Simulation summary

Zn<sub>5</sub>SeTe<sub>4</sub> in Imm2, No. 44 / Stillinger-Weber (force field) (remark: without LO-TO splitting) / highest optical phonon frequency at Γ: 306 cm⁻¹